Simulation summary

* Cu2Te [C2/m]: r²SCAN+D3(BJ) (remark: without LO-TO splitting) highest Γ-point phonon frequency 229 cm^-1
* CuIn2AsSe2 [I-4m2]: B3PW91 theoretical electronic band gap 0.59 eV
* ScPt2In [P4/mmm]: PBEsol+SOC average volume per atom 17.3 Å^3/atom
* K2Mg3GeP4 [C222]: HSE06 theoretical electronic band gap 1.58 eV
* Mg3Zr2 [R-3m], +3% biaxial strain parallel to (0001): OFR2 average volume per atom 23.8 Å^3/atom
* ordered Sn0.5Ge0.5Te2 [P-42c]: LDA heat of formation 0.02 eV atom⁻¹
* Ba2SrMn2O8 [R-3m], +1.5% biaxial strain parallel to (0001): TASK magnetic moment per atom 0.31 μB/atom
* AlB3N3As [Pm]: r2SCAN density of states N(E) averaged over approximately EF ± 0.2 eV 0.127 states/eV per atom
* Ag2HgGeSe3Te [Cm]: HSE06 theoretical electronic band gap 0.39 eV
* IrRu [Pm-3m]: MACE-MPA-0 (machine-learned potential) average volume per atom 14.9 Å^3/atom
* Hf3N4 [C2/m], -0.75% biaxial strain in the (001) plane: vdW-DF2 theoretical lowest direct bandgap 1.162 eV [measured: unstrained Hf3N4 (cubic (c-Hf3N4), I-43d): band gap = 1.8 eV]
* TaCo2In [Fm-3m], on the lattice of TaRu2In: LDA density of states N(E) averaged over approximately EF ± 0.2 eV 0.699 states/eV per atom, ⟨vF⟩ 2.276 10⁵ m/s, spin polarization near the Fermi level -12.34 %, largest atomic spin magnetic moment 0.945 μB